{"compound": "ordered Si0.5Sn0.5", "space_group": "Pmna, orthorhombic", "system": "(100) surface plane, hydrogen-terminated film, 4.2 Å thick", "method": "PBEsol", "VBM depth below vacuum [eV]": 4.95}
{"compound": "CeSF", "space_group": "P4/nmm, tetragonal", "method": "HSE06", "remark": "doubtful: the run may have ended in a false, metastable or unconverged electronic or spin state", "DOS within ~0.2 eV of EF [states/eV per atom]": 0.833, "electron spin polarization in an energy window around EF [%]": 99.14, "max. atomic spin moment ms [μ_B]": 0.900}